[GGA-PBEsol] RuNi2Al6 [P-3m1]: E_f = -0.38 eV/atom